Computed values

DFT (r2SCAN) gives copper chromium disulfide (R3m) a hole mass (in the ab plane) of 1.5 m_e and a hole mass (along c) of 0.91 m_e.